Simulation summary

We ran DFT-HSE06 on a Si interstitial (Siᵢ) in MgAl₂O₄ spinel (remark: the guest may have taken a host atom's site) and found that its d_NN(Si–O) at q = +4 is 1.76 Å.
When Si incorporated on the O sublattice (SiO) in α-NbO₂ [No. 88] (on the 16f site with 3 Nb neighbours at a mean 2.04 Å) is calculated with DD-RSH-CAM (remark: this charge state isn't settled), the d_NN(Si–O) at q = 0 is 1.75 Å and the silicon displacement from the lattice site in the 0 charge state is 1.36 Å.
We ran DFT-r2SCAN on Si incorporated on the O sublattice (SiO) in tetragonal perovskite BaTiO₃ (on the 1b site with 2 Ti neighbours at a mean 2.05 Å) (remark: the perfect host is probably unstable at 0 K) and found that its d_NN(Si–O) at q = +6 is 1.63 Å and its silicon displacement from the lattice site in the +6 charge state is 1.70 Å.